Computed values

fct CoPt, tin at the platinum position, substituted fraction x = 1/16 | DFT (r2SCAN) | density of states N(E) averaged over approximately E<sub>F</sub> ± 0.4 eV: 0.782 states/eV per atom | spin polarization around the Fermi energy: -64.63 % | total spin magnetic moment of the cell: 37.99 μB | maximum site-projected spin moment: 2.175 μB
Pb5STe4 [R-3m], (11-20) surface, 4.5 Å film | hybrid DFT (HSE06) | mean distance to the closest neighbouring atom: 2.930 Å | z<sub>max</sub> − z<sub>min</sub> of the slab's atomic positions: 2.406 Å | minimum nearest-neighbour distance: 2.710 Å